First-principles data

orthorhombic ordered PbZr$_{0.4}$Ti$_{0.6}$O$_3$ (space group Pmm2, orthorhombic) was studied in r²SCAN, where its mode Grüneisen parameter of the highest-frequency zone-center phonon equals -0.63, its dω/dP of the highest-frequency Γ-point mode equals -5.87 cm⁻¹ per GPa, its highest Γ-point phonon frequency without LO–TO splitting equals 736 1/cm, its pressure shift rate dν/dP of the highest-wavenumber Raman band equals -5.87 cm⁻¹ per GPa and its bulk modulus from hydrostatic compression equals 79 GPa.